First-principles data

At the PBEsol level, Al1 Ge2 La1 (space group Cmcm, no. 63) shows a formation energy from the elements of -0.5 eV/atom.

According to MACE-MPA-0 (machine-learned potential), Mn2Cr3AlSe8 (space group R-3m) has a formation energy from the elements of -0.6 eV/atom.

At the PET-MAD-S 1.6 (machine-learned potential) level, As2 In6 N1 P1 Sb2 (space group Cm, no. 8) shows a formation energy from the elements of -0.2 eV/atom.

According to LAK, Nb1 O8 V1 Y2 (space group I-4m2, no. 119) (remark: doubtful: it includes the strain energy of another functional's geometry) has a formation energy from the elements of -3.3 eV/atom.

At the HSE06 level, Mo3 Ta1 Ti1 (space group Fmm2, no. 42) (remark: doubtful: it includes the strain energy of another functional's geometry) shows a formation energy from the elements of 0.0 eV/atom.

At the mBEEF level, Ca1 In8 La3 (space group R3m, no. 160) (remark: doubtful: it includes the strain energy of another functional's geometry) shows a formation energy from the elements of -0.6 eV/atom.

At the WC level, NaLi3B4C4 (space group P-6m2) (remark: doubtful: it includes the strain energy of another functional's geometry) shows a formation energy from the elements of -0.3 eV/atom.

According to MACE-MPA-0 (machine-learned potential), YAlO3 (space group Pnma) has a formation energy from the elements of -3.5 eV/atom. Measurements on it find a formation enthalpy of -1813.4 kJ/mol (perovskite, 298 K).

At the r²SCAN level, Cs3Rb2AuBi2 (space group R-3m) shows a formation energy from the elements of -0.6 eV/atom.

According to PBEsol, H5 Ni1 Sr2 (space group I4mm, no. 107) has a formation energy from the elements of -0.5 eV/atom.

According to LDA, Ag1 Cl3 Mg1 (space group P-31m, no. 162) (remark: doubtful: it includes the strain energy of another functional's geometry) has a formation energy from the elements of -1.5 eV/atom.

At the MS1 level, a sheet of Sn2Te3 (space group R-3m) (1 layer) (remark: doubtful: it includes the strain energy of another functional's geometry) shows a formation energy from the elements of -0.2 eV/atom.

According to rVV10, a sheet of NiTeS (space group P3m1) (1 layer) has a formation energy from the elements of -0.1 eV/atom.

At the r²SCAN level, Al1 In2 Te4 (space group I-42m, no. 121) (remark: doubtful: it relaxed to a cell whose proportions differ from the given one's by over 8%) shows a formation energy from the elements of -0.4 eV/atom.

According to HSE06, a 2D slab of S4 Sn1 W1 (space group Cm, no. 8) (1 monolayer) (remark: doubtful: it includes the strain energy of another functional's geometry) has a formation energy from the elements of -0.3 eV/atom.

According to HSE06, O6 Sb1 Sr1 V1 (space group Cm, no. 8) (remark: doubtful: it includes the strain energy of another functional's geometry) has a formation energy from the elements of -2.2 eV/atom.